{"compound": "MnPt4Pd3", "space_group": "I4/mmm", "method": "PET-OMat-S (machine-learned potential)", "volume [Å³/atom]": 15.3}
{"compound": "(10-11)-oriented Pd6Ga8Al surface", "space_group": "R-3", "system": "film 11.7 angstroms in thickness", "method": "HISS", "remark": "doubtful: it includes the strain energy of another functional's geometry", "surface energy [J/m2]": 1.37}
{"compound": "HfZrTi2Si8", "space_group": "Pm", "system": "neutral Va_Si defect (site 6 of 8), 24-atom supercell, referenced to the pure elements", "method": "DFT-PBEsol", "defect formation energy [eV]": 1.41}
{"compound": "Tl3CoCl5", "space_group": "I4/mcm", "system": "neutral Va_Cl defect (4-fold site), periodic cell with 36 atoms", "method": "r2SCAN+rVV10", "net spin moment of the cell [μB]": 11, "largest spin moment on one atom [μB]": 2.400}
{"compound": "Ti2Ge", "space_group": "I4/mcm", "system": "(101) surface, 7.8 Å film", "method": "DFT (LDA)", "density of states within about 0.2 eV of the Fermi level [states/eV per atom]": 1.003}
{"compound": "(010)-oriented Y7Pd2S2 surface", "space_group": "Imm2", "system": "film 22.3 angstroms in thickness", "method": "r2SCAN+SOC", "work function [eV]": 3.63}
{"compound": "Bi2O2BrI", "system": "neutral Va_Bi defect (site 1 of 2) in a sheet, periodic cell with 24 atoms", "method": "DFT-r2SCAN", "height between the outermost atoms [Å]": 6.422, "mean outward shift of the defect site's first shell of neighbours [Å]": 0.250, "largest shift of a host atom [Å]": 0.457}
{"compound": "Nb5S2", "space_group": "I4/mmm", "system": "neutral O_i defect, periodic cell with 35 atoms", "method": "DFT-HSE06", "density of states within about 0.4 eV of the Fermi level [states/eV per atom]": 0.488}